DFT results

HSE run on Cu3Co4Ge2 [P-3m1, no. 164] (remark: doubtful) finished: enthalpy of formation = 0.0 eV atom⁻¹
HSE run on NbPd2Al [P4/mmm, no. 123], at 8 GPa finished: mean atomic volume = 14 Å³ per atom
HSE run on FeSi [Pm-3m], +2% biaxial strain in the (110) plane finished: computed energy band gap = 0.0 eV; vs experimental value: FeSi (cubic): band gap = 0.06 eV (approximate, at or below 100 K; gap disappears on warming)
DD-r2SCANH run on MgGa2SiN4 [I-42m, no. 121], at 9 GPa finished: computed energy band gap = 5.4 eV